Crystal & Theory & Remark & D_0 [eV] \\
\hline
gas-phase dissociation SiI(OMe)3 → Si(OMe)3 + I & PBE0-D3(BJ)//ωB97X-D3(BJ) & not checked against measurements & 3.57 \\
reaction TaCl2(OH)(g) → TaCl(OH)(g) + Cl(g) & B2GP-PLYP-D3(BJ)//ωB97X-D3(BJ) & not checked against measurements; a ground state's spin is unsure & 4.95 \\